one Au adatom on 6% biaxially tensile-strained free-standing monolayer 1H-MoS2 with two S vacancies, one on each face, as near as they can be, at its adsorption site; r²SCAN+rVV10 (remark: this method missed its lab check); d⊥ from the sheet mid-plane 1.72 Å
amorphous In-Ga-Zn oxide (In:Ga:Zn = 10:1:1), O atom (of a hydroxyl; neighbours Zn at 2.00 Å (which has 5 O), In at 2.24 Å (6 O), In at 2.32 Å (6 O); H at 0.990 Å; 0.99 Å from the defect) at interstitial H (charge +1; as a hydroxyl; nearest metals Zn at 2.5 Å, In at 2.8 Å, In at 2.9 Å, In at 3.0 Å and In at 3.0 Å); HSE06 ΔSCF on r²SCAN geometries (remark: a learned potential made the glass; the structure isn't a minimum in HSE06; includes a lasting rearrangement of the glass; without the cell's charged background, about 0.2 eV higher per unit of positive charge); O 1s BE shift vs. mean O BE of the defect-free film 1.33 eV